DFT results

At the r2SCAN+rVV10 level, the reaction PH2* + H* → PH* + H2(g) (elimination from an adsorbed fragment; the group's H leaves with the other site's H, and its P atom bonds to that site) at two bonded surface atoms (Ga-PH2 and As-H) on otherwise clean GaAs(110) surface (1.35 nm² slab cell) shows a length of the new P-As bond in the product of 2.38 Å. According to r2SCAN with semicore states, an O atom (bonded to 1 In, 1 Ga and 1 Zn at 1.81 to 2.14 Å) in amorphous oxide with a metal composition of In:Ga:Zn = 1:2:1 (quenched structure 7, no defects) (remark: such values missed their lab check; a learned potential made the glass) has a quadrupole coupling C_Q of ¹⁷O of 5.39 MHz. According to rev-vdW-DF2//r2SCAN+rVV10, SiH3(NMe2) adsorbed on fluorinated MgO(111), with 13.1 bridging F per nm² (adsorbed without dissociation, 1.09/nm²) (remark: not checked against measurements) has an adsorption energy (negative if bound) of -0.32 eV. At the rev-vdW-DF2 level, the band of the Si-H stretch of SiH bonded to three Si (one mode per cell) at the reacting site after the step BH3(g) → BH2* + H* (at neighbouring atoms of two dimers in one row (bare Si and bare Si)) on (001) face of silicon (2×1 structure, rest of the surface covered with H) (lateral cell size 2.4 nm²) (remark: the product may have lower forms) shows a harmonic wavenumber of 2110 cm-1. At the rev-vdW-DF2 on r2SCAN+rVV10 geometries level, the reaction Si-C + CH3OH → Si-OCH3 + H-C of one molecule with one Si-C bond in amorphous SiC:H with a hydrogen content of 42 at.% (simulation cell Si40C44H60) (at one 1.88 Å bond picked as typical, with the attacked Si bonded to 3 C and 1 Si, and the leaving C to 2 H and 2 Si at angles of 101°, 113° and 116° to the bond) (remark: the same calculation in r2SCAN+rVV10 missed its lab check on reaction energies; the glass is a bond-switching model) shows a reaction energy (from the free gas and the empty glass, negative if favourable) of 0.51 eV. According to PBEsol ΔSCF on r2SCAN+rVV10 geometries, a surface Ga atom (bonded to 3 O, and to F of the adsorbate; 0.1 Å above the adsorbate-free surface's top heavy atom) beside reacted WF6 (split into F5W (on Ga and O) and F (on Ga)) on clean β-Ga2O3(010) slab (coverage 0.73 × 10¹⁴ cm⁻²) (remark: its lab check passed, but had no case like this; the surface is metastable, as it has a lower form; its calibration, in a metal, may not carry over; other products may be lower) has a core-level Ga 2p3/2 binding energy (from the vacuum level of the adsorbate-free surface, calibrated to one measured line) of 1122.33 eV. At the rev-vdW-DF2 with HSE06 band edges level, O_i in orthorhombic diantimony triselenide (using elemental reference phases for the atomic chemical potentials) (remark: a lower state may be missing; not checked against measurements) shows a formation energy with Fermi level in mid gap of -1.03 eV and a most stable charge with Fermi level in mid gap of -2 e. At the r2SCAN+rVV10 level, the removal of one surface atom as ZrF4(g) on F-modified monoclinic ZrO2(001) carrying 7.5 bridging F per nm², after each of 3.7 O per nm² was replaced by 2 F (lateral cell area of 1.07 nm²) (remark: not checked against measurements; an upper bound) shows a removal energy (at the easiest site found, with any ligands taken from the surface) of 4.46 eV.